Relaxed structures from a DFT study of a Si dangling bond (backed by two Si and one Ge, a model of the Pb1 centre) near the interface of SiO2 on Si0.75Ge0.25(001) strained to Si

They can include metastable forms and reference structures, such as a clean host or a free molecule. Learned potentials proposed many of the starting structures, and made any amorphous part.

A reaction's end (Ge20H9NO69Si113), relaxed in r2SCAN:
212
Lattice="10.8886 0 0 0 10.8886 0 0.5327 0.1803 30.2467" pbc="T T T"
O 2.823 8.2 0.147
O 8.329 2.707 0.241
Si 4.42 4.09 0.629
Si 1.669 7.098 0.586
Si 3.952 9.318 0.615
Si 1.289 1.288 0.71
Si 7.263 1.548 0.748
Si 9.439 3.78 0.833
Si 7.455 7.38 0.762
Si 9.153 9.096 0.754
Si 2.825 5.411 1.832
Si 5.584 8.209 1.945
Si 2.841 0.048 1.956
Si 5.694 2.755 2.049
Si 8.32 5.527 1.967
Si 0.107 8.199 1.965
Si 8.302 10.85 2.096
Si 0.047 2.617 2.176
Si 4.214 1.412 3.325
Si 1.498 4.087 3.312
Si 4.201 6.783 3.255
Si 1.474 9.568 3.332
Si 6.995 4.157 3.393
Si 9.698 6.815 3.375
Si 6.85 9.565 3.407
Si 9.611 1.293 3.521
Si 2.868 8.188 4.649
Si 2.871 2.777 4.704
Ge 5.53 5.458 4.741
Si 8.295 8.204 4.708
Ge 5.506 0.037 4.79
Si 8.307 2.774 4.783
Ge 0.137 5.427 4.761
Ge 0.126 10.837 4.835
Ge 1.509 1.423 6.149
Ge 1.525 6.863 6.128
Ge 6.935 6.863 6.141
Si 4.145 9.522 6.14
Ge 6.917 1.436 6.177
Si 4.176 4.101 6.155
Si 9.65 4.088 6.184
Si 9.602 9.504 6.187
Si 2.856 5.477 7.539
Si 8.29 5.463 7.529
Si 5.536 8.22 7.527
Si 10.993 8.186 7.532
Si 2.833 10.903 7.531
Si 8.281 10.916 7.544
Si 5.53 2.784 7.551
Si 11.004 2.756 7.559
Si 4.163 1.413 8.879
Si 9.617 1.409 8.916
Si 1.493 4.112 8.898
Si 6.92 4.121 8.901
Si 9.634 6.837 8.888
Si 4.189 6.864 8.909
Si 1.461 9.553 8.89
Si 6.902 9.57 8.896
Si 8.282 8.213 10.234
Si 2.858 2.783 10.275
Si 8.27 2.788 10.29
Ge 5.546 5.476 10.301
Ge 10.983 5.452 10.279
Si 2.838 8.24 10.273
Ge 5.505 10.941 10.274
Ge 10.974 10.904 10.296
Ge 1.494 1.43 11.684
Ge 6.858 1.463 11.704
Si 4.18 4.114 11.711
Si 9.609 4.124 11.7
Ge 1.496 6.849 11.678
Ge 6.955 6.876 11.697
Si 9.575 9.539 11.666
Si 4.146 9.601 11.694
Si 10.98 2.784 13.041
Si 10.93 8.171 13.015
Si 5.54 8.265 13.012
Si 8.194 10.897 13.009
Si 2.869 5.485 13.091
Si 8.299 5.487 13.116
Si 2.83 10.962 13.12
Si 5.509 2.83 13.168
Si 9.55 1.397 14.286
Si 1.397 9.52 14.327
Si 1.46 4.125 14.415
Si 4.262 6.906 14.396
Si 6.868 9.569 14.433
Si 6.922 4.198 14.526
Si 9.62 6.882 14.494
Si 4.134 1.474 14.552
Si 10.849 10.851 15.576
Si 2.813 8.234 15.669
Si 8.308 2.758 15.787
Si 8.27 8.279 15.825
Si 2.937 3.039 15.899
Ge 11.032 5.513 15.867
Ge 5.746 5.766 15.919
Ge 5.541 10.961 15.867
O 0.97 1.023 16.32
Si 9.992 3.767 17.1
Si 4.104 4.627 17.083
Si 1.806 6.7 17.103
Si 4.04 9.583 17.099
Si 9.4 9.862 17.095
Si 7.205 1.203 17.155
O 2.244 2.741 17.426
Si 0.752 2.112 17.492
Ge 7.12 7.064 17.516
O 2.962 5.677 17.641
O 8.323 10.99 17.64
H 3.138 10.463 17.902
O 4.688 3.806 18.359
O 1.16 7.429 18.398
O 10.092 9.231 18.438
O 6.624 1.97 18.468
Si 5.487 8.498 18.56
O 0.334 1.308 18.831
N 9.55 4.279 18.863
O 7.12 4.523 19.017
Si 6.044 3.356 19.098
O 9.649 6.738 19.217
Si 10.714 7.919 19.17
H 9.177 3.446 19.326
H 10.432 4.491 19.334
Si 8.309 5.702 19.282
O 6.007 9.816 19.428
O 4.808 7.496 19.673
Si 10.933 1.338 20.416
O 5.686 3.042 20.629
O 11.226 8.348 20.647
O 9.333 1.252 20.721
O 0.58 2.767 20.927
O 8.079 5.865 20.934
Si 5.712 10.337 20.94
O 4.637 0.651 21.071
O 0.761 10.959 21.122
Si 4.741 7.561 21.289
O 3.168 2.784 21.35
Si 4.654 2.208 21.534
O 7.081 10.924 21.539
O 1.699 5.001 21.603
O 3.218 7.238 21.72
Si 11.019 9.564 21.677
Si 8.62 0.298 21.843
Si 1.758 3.385 21.847
O 5.157 9.057 21.771
O 5.735 6.482 21.949
O 9.42 9.781 21.866
Si 7.195 5.871 22.29
Si 2.444 6.093 22.541
O 7.029 4.363 22.877
O 5.191 2.408 23.053
O 0.818 9.23 23.09
O 8.752 1.006 23.279
O 1.41 2.938 23.354
O 3.545 5.227 23.353
O 7.807 6.791 23.494
O 1.441 6.741 23.617
H 10.131 3.751 23.719
H 9.472 4.074 23.839
Si 6.198 3.389 23.868
H 1.906 3.295 24.1
Si 0.697 8.053 24.192
O 10.055 7.669 24.44
Si 8.118 1.164 24.75
O 7.176 2.474 24.768
O 5.356 4.297 24.913
Si 3.956 5.084 24.899
Si 8.611 7.125 24.859
O 7.249 10.723 25.118
O 2.753 4.198 25.545
O 4.083 6.537 25.576
O 1.341 8.553 25.57
O 8.74 5.754 25.728
O 9.356 1.389 25.765
O 7.944 8.274 25.806
O 5.448 8.804 25.954
Si 6.916 9.491 26.123
H 2.828 10.544 26.069
O 0.784 2.673 26.401
Si 4.566 7.635 26.666
Si 2.153 9.396 26.684
Si 10.181 2.211 26.88
Si 2.062 3.548 26.858
O 9.372 3.578 27.222
Si 8.996 5.161 27.21
O 3.267 8.367 27.302
O 3.161 2.596 27.557
O 6.97 10.14 27.623
O 5.332 4.135 27.655
O 1.669 4.754 27.848
O 5.433 6.819 27.775
O 1.125 9.944 27.81
O 10.222 6.009 27.882
O 5.415 1.424 27.955
O 10.379 1.178 28.118
O 7.642 5.355 28.066
Si 4.611 2.797 28.242
Si 6.058 5.43 28.336
Si 6.198 0.2 28.693
Si 0.6 5.529 28.779
Si 11.044 10.757 28.817
O 9.927 9.741 29.419
O 1.389 6.745 29.497
O 5.138 10.173 29.513
H 7.702 7.335 29.572
O 7.258 0.909 29.684
O 4.444 3.095 29.829
O 10.91 4.477 29.851
O 5.792 5.345 29.94
H 2.329 2.416 29.959
O 0.971 0.336 30.128

A reaction's end (Ge20H9NO69Si113), relaxed in HSE06:
212
Lattice="10.8886 0 0 0 10.8886 0 0.5327 0.1803 30.2467" pbc="T T T"
O 2.841 8.192 0.213
O 8.341 2.718 0.314
Si 1.68 7.098 0.643
Si 4.417 4.131 0.694
Si 3.957 9.319 0.683
Si 1.3 1.272 0.751
Si 7.265 1.572 0.812
Si 7.482 7.386 0.822
Si 9.169 9.117 0.795
Si 9.461 3.784 0.888
Si 2.835 5.427 1.906
Si 2.838 0.033 2.019
Si 8.344 5.528 2.022
Si 0.117 8.204 2.007
Si 5.605 8.207 1.992
Si 5.696 2.773 2.098
Si 8.31 10.857 2.141
Si 0.072 2.607 2.216
Si 4.228 6.783 3.308
Si 4.23 1.404 3.364
Si 1.524 4.07 3.36
Si 7.019 4.152 3.44
Si 9.724 6.811 3.419
Si 1.491 9.548 3.389
Si 6.876 9.554 3.451
Si 9.636 1.283 3.559
Si 2.899 2.763 4.75
Si 2.895 8.176 4.697
Si 8.322 8.192 4.747
Si 8.335 2.76 4.816
Ge 0.164 5.412 4.798
Ge 5.557 5.449 4.785
Ge 5.529 10.915 4.826
Ge 0.145 10.822 4.879
Ge 1.543 1.397 6.188
Ge 6.955 1.412 6.211
Si 4.214 4.079 6.195
Si 9.686 4.061 6.216
Ge 1.562 6.834 6.168
Ge 6.97 6.843 6.183
Si 4.178 9.503 6.179
Si 9.632 9.478 6.229
Si 0.15 2.728 7.592
Si 5.574 2.76 7.583
Si 2.896 5.447 7.577
Si 8.33 5.431 7.555
Si 0.14 8.155 7.564
Si 5.568 8.198 7.562
Si 2.87 10.875 7.567
Si 8.317 10.888 7.58
Si 4.212 1.383 8.901
Si 9.662 1.372 8.947
Si 1.54 4.069 8.925
Si 6.977 4.084 8.93
Si 4.23 6.834 8.941
Si 9.678 6.793 8.911
Si 1.504 9.514 8.917
Si 6.943 9.537 8.926
Si 8.323 8.164 10.246
Si 2.911 2.741 10.297
Si 8.326 2.748 10.322
Ge 5.601 5.441 10.317
Ge 11.031 5.407 10.3
Si 2.875 8.202 10.305
Ge 5.552 10.913 10.3
Ge 11.022 10.861 10.322
Ge 1.564 1.371 11.703
Ge 6.919 1.418 11.736
Si 4.246 4.069 11.718
Si 9.683 4.065 11.73
Ge 1.541 6.794 11.707
Ge 7.005 6.833 11.723
Si 9.624 9.472 11.67
Si 4.19 9.568 11.71
Si 10.962 8.11 13.037
Si 5.58 8.236 13.02
Si 8.256 10.82 13.011
Si 11.072 2.722 13.066
Si 2.944 5.432 13.094
Si 8.363 5.432 13.119
Si 5.559 2.787 13.188
Si 2.887 10.904 13.161
Si 9.647 1.288 14.263
Si 1.451 9.434 14.344
Si 1.587 4.056 14.428
Si 4.296 6.887 14.398
Si 6.906 9.525 14.445
Si 7.003 4.138 14.522
Si 9.67 6.802 14.52
Si 4.207 1.422 14.584
Si 10.924 10.752 15.608
Si 8.41 2.651 15.697
Si 2.837 8.159 15.727
Ge 11.123 5.414 15.826
Si 8.284 8.212 15.824
Ge 5.798 5.742 15.87
Ge 5.609 10.917 15.917
Si 3.046 2.972 15.972
O 1.085 0.869 16.361
Si 10.102 3.62 16.981
Si 7.337 1.165 17.145
Si 4.235 4.598 17.111
Si 1.844 6.572 17.144
Si 3.989 9.62 17.115
Si 9.437 9.75 17.098
Si 0.827 2.013 17.476
O 2.334 2.626 17.465
Ge 6.955 7.188 17.535
O 8.4 10.907 17.65
O 3.054 5.603 17.671
H 3.057 10.549 17.809
H 9.659 4.003 18.333
O 6.85 2.034 18.434
O 5.058 3.987 18.377
O 10.024 8.965 18.413
O 1.126 7.211 18.455
Si 5.359 8.583 18.646
O 11.217 1.263 18.819
Si 6.374 3.418 19.112
O 7.592 4.492 19.158
O 9.616 6.437 19.227
Si 10.66 7.686 19.183
Si 8.039 6.042 19.414
O 5.962 9.869 19.49
O 4.765 7.566 19.797
Si 10.955 1.268 20.406
O 5.94 3.102 20.619
O 11.069 8.169 20.669
O 9.373 1.227 20.799
O 4.679 0.818 21.032
O 0.729 2.619 20.961
O 7.772 6.324 21.005
Si 5.668 10.436 20.982
O 0.726 10.797 21.003
O 3.339 3.043 21.123
Si 4.765 2.38 21.445
Si 4.585 7.706 21.404
Si 10.95 9.459 21.632
O 7.066 10.925 21.598
O 1.644 4.968 21.702
Si 1.898 3.356 21.784
O 3.066 7.293 21.768
O 4.951 9.235 21.81
Si 8.619 0.277 21.888
O 9.371 9.735 21.872
O 5.555 6.721 22.225
Si 7.041 6.145 22.445
Si 2.364 6.103 22.603
O 6.989 4.59 22.921
O 5.186 2.594 22.992
O 0.778 9.175 23.04
O 8.755 0.952 23.34
O 1.796 2.733 23.27
O 3.506 5.304 23.415
H 10.582 3.191 23.628
H 9.194 4.046 23.557
O 7.746 6.989 23.632
O 1.34 6.714 23.685
Si 6.187 3.526 23.86
H 2.192 3.17 24.028
H 10.582 4.771 23.983
N 10.047 3.918 24.083
Si 0.674 8.086 24.223
O 10.042 7.748 24.559
O 7.182 2.563 24.674
Si 8.073 1.22 24.775
O 5.334 4.362 24.948
Si 3.924 5.133 24.955
Si 8.585 7.262 24.993
O 7.134 10.837 25.179
O 1.395 8.647 25.531
O 2.741 4.207 25.575
O 4.048 6.571 25.654
O 9.27 1.427 25.833
O 8.677 5.888 25.842
O 7.96 8.439 25.914
O 5.434 8.834 26.008
H 2.841 10.627 26.143
Si 6.863 9.595 26.189
O 0.765 2.672 26.446
Si 4.542 7.677 26.727
Si 2.148 9.464 26.706
Si 10.14 2.263 26.9
Si 2.025 3.574 26.883
O 9.357 3.634 27.282
Si 8.969 5.21 27.281
O 3.244 8.425 27.34
O 3.125 2.655 27.621
O 5.297 4.185 27.715
O 6.909 10.223 27.687
O 1.614 4.796 27.842
O 5.408 6.862 27.836
O 1.074 9.978 27.801
O 5.366 1.481 28.047
O 10.186 6.047 27.982
O 10.341 1.212 28.137
O 7.61 5.376 28.137
Si 4.568 2.858 28.309
Si 6.031 5.472 28.398
Si 6.156 0.263 28.776
Si 0.586 5.544 28.831
Si 11.018 10.797 28.829
O 9.928 9.772 29.465
O 1.407 6.732 29.559
H 7.735 7.327 29.636
O 5.121 10.217 29.599
O 7.231 0.956 29.753
O 4.409 3.163 29.892
O 10.93 4.479 29.906
H 2.39 2.4 30.034
O 5.772 5.391 30.002
O 0.977 0.366 30.124

A reaction's end (Ge20H9NO69Si113), relaxed in HSE06:
212
Lattice="10.8886 0 0 0 10.8886 0 0.5327 0.1803 30.2467" pbc="T T T"
O 2.848 8.197 0.191
O 8.346 2.709 0.292
Si 1.697 7.095 0.626
Si 4.462 4.094 0.666
Si 3.976 9.314 0.654
Si 1.315 1.289 0.75
Si 7.287 1.545 0.791
Si 7.486 7.382 0.811
Si 9.188 9.097 0.796
Si 9.457 3.781 0.878
Si 2.861 5.414 1.865
Si 2.858 0.039 1.992
Si 8.341 5.526 2.012
Si 0.135 8.194 2.003
Si 5.61 8.21 1.98
Si 5.718 2.751 2.089
Si 8.33 10.849 2.132
Si 0.072 2.617 2.209
Si 1.525 4.09 3.337
Si 4.225 6.787 3.286
Si 4.229 1.411 3.353
Si 7.015 4.156 3.428
Si 9.718 6.817 3.408
Si 1.496 9.565 3.367
Si 6.873 9.567 3.436
Si 9.633 1.297 3.552
Si 2.89 2.779 4.728
Si 2.89 8.189 4.676
Si 8.314 8.206 4.732
Ge 5.523 0.038 4.815
Si 8.328 2.776 4.81
Ge 0.16 5.426 4.786
Ge 5.548 5.46 4.769
Ge 0.145 10.837 4.863
Ge 1.526 1.428 6.172
Ge 6.932 1.44 6.199
Si 4.189 4.105 6.177
Si 9.668 4.09 6.207
Ge 1.542 6.866 6.151
Ge 6.951 6.867 6.165
Si 4.161 9.525 6.164
Si 9.615 9.507 6.21
Si 8.305 5.465 7.546
Si 5.549 8.224 7.547
Si 11.006 8.189 7.548
Si 2.848 10.905 7.549
Si 5.542 2.789 7.568
Si 11.016 2.76 7.579
Si 2.871 5.48 7.557
Si 8.295 10.919 7.561
Si 4.175 1.42 8.891
Si 9.626 1.414 8.929
Si 1.505 4.118 8.909
Si 6.93 4.126 8.912
Si 9.645 6.843 8.899
Si 4.198 6.87 8.923
Si 1.47 9.558 8.901
Si 6.914 9.575 8.908
Si 8.292 8.218 10.24
Si 2.868 2.79 10.279
Si 8.276 2.791 10.297
Ge 5.554 5.482 10.311
Ge 10.995 5.46 10.287
Si 2.844 8.246 10.281
Ge 5.517 10.947 10.284
Ge 10.981 10.907 10.305
Ge 1.5 1.439 11.683
Ge 6.867 1.468 11.717
Si 4.183 4.12 11.715
Si 9.612 4.132 11.695
Ge 1.5 6.861 11.689
Ge 6.961 6.887 11.701
Si 9.579 9.544 11.674
Si 4.148 9.61 11.694
Si 10.975 2.788 13.03
Si 10.93 8.183 13.025
Si 5.54 8.278 13.008
Si 8.201 10.896 13.02
Si 2.834 0.083 13.117
Si 2.873 5.491 13.091
Si 8.308 5.494 13.108
Si 5.507 2.834 13.169
Si 9.563 1.4 14.288
Si 1.397 9.543 14.326
Si 1.444 4.135 14.395
Si 4.265 6.918 14.385
Si 6.857 9.579 14.438
Si 6.929 4.203 14.504
Si 9.611 6.893 14.494
Si 4.13 1.479 14.55
Si 2.819 8.254 15.649
Si 10.84 10.85 15.592
Si 8.299 2.755 15.76
Si 8.239 8.272 15.824
Si 2.914 3.049 15.868
Ge 11.024 5.517 15.854
Ge 5.761 5.776 15.89
Ge 5.53 10.97 15.88
O 0.941 0.981 16.405
Si 4.106 4.637 17.022
Si 9.963 3.771 17.077
Si 1.806 6.719 17.063
Si 4.033 9.582 17.11
Si 9.367 9.853 17.082
Si 7.2 1.224 17.157
O 2.22 2.764 17.388
Si 0.734 2.134 17.51
Ge 7.1 7.059 17.527
O 8.314 0.114 17.626
O 2.998 5.724 17.564
H 3.123 10.46 17.9
O 4.673 3.799 18.291
O 1.15 7.447 18.352
O 10.057 9.207 18.416
O 6.649 2.018 18.468
Si 5.462 8.489 18.585
N 9.457 4.247 18.823
O 0.343 1.429 18.905
H 1.469 4.466 18.963
Si 5.991 3.37 19.101
O 7.036 4.565 19.107
Si 10.697 7.896 19.134
H 9.047 3.413 19.243
O 9.654 6.696 19.174
H 10.337 4.415 19.312
Si 8.285 5.697 19.289
O 5.972 9.801 19.465
H 1.29 4.85 19.576
O 4.797 7.479 19.694
Si 10.904 1.333 20.475
O 5.544 3.031 20.599
O 11.208 8.316 20.612
O 9.302 1.199 20.736
O 8.119 5.886 20.948
Si 5.684 10.306 20.981
O 4.62 0.624 21.125
O 0.508 2.715 21.121
O 0.735 10.917 21.099
Si 4.74 7.524 21.31
O 3.096 2.704 21.528
Si 4.61 2.18 21.583
O 7.064 10.865 21.582
O 3.229 7.148 21.734
Si 11.005 9.52 21.652
O 1.663 4.942 21.782
O 5.113 9.028 21.799
Si 8.608 0.237 21.859
O 9.409 9.723 21.859
Si 1.695 3.325 22.026
O 5.776 6.487 21.965
Si 7.234 5.874 22.303
Si 2.47 6.055 22.632
O 7.062 4.362 22.878
O 5.245 2.394 23.058
O 0.823 9.19 23.053
O 8.776 0.932 23.296
O 3.592 5.205 23.42
O 1.336 2.916 23.537
O 7.854 6.779 23.515
O 1.518 6.76 23.715
Si 6.248 3.376 23.869
Si 0.73 8.074 24.213
H 1.857 3.273 24.26
O 10.098 7.665 24.474
O 7.238 2.459 24.75
Si 8.165 1.144 24.766
O 5.408 4.255 24.939
Si 8.653 7.117 24.881
Si 4.016 5.053 24.957
O 7.293 10.721 25.183
O 2.81 4.188 25.621
O 4.164 6.506 25.62
O 1.359 8.657 25.562
O 8.798 5.744 25.743
O 9.415 1.402 25.756
O 7.978 8.263 25.828
O 5.489 8.793 26.007
Si 6.957 9.48 26.17
H 2.9 10.575 26.153
O 0.83 2.67 26.47
Si 4.603 7.621 26.705
Si 2.192 9.419 26.714
Si 10.216 2.203 26.9
Si 2.107 3.541 26.926
O 9.402 3.568 27.239
Si 9.034 5.151 27.227
O 3.281 8.344 27.297
O 3.202 2.588 27.622
O 5.373 4.128 27.698
O 6.999 10.125 27.672
O 5.454 6.814 27.832
O 1.707 4.742 27.915
O 10.26 5.989 27.908
O 1.166 9.941 27.852
O 5.457 1.421 28.004
O 10.387 1.15 28.123
O 7.675 5.361 28.072
Si 4.655 2.793 28.291
Si 6.097 5.426 28.372
Si 6.231 0.192 28.739
Si 0.626 5.521 28.825
Si 11.072 10.754 28.845
O 1.41 6.736 29.546
O 9.97 9.734 29.464
H 7.742 7.327 29.622
O 5.166 10.174 29.559
O 7.284 0.899 29.734
O 4.485 3.1 29.872
O 10.921 4.484 29.898
H 2.393 2.419 30.024
O 5.848 5.333 29.976
O 0.989 0.366 30.145
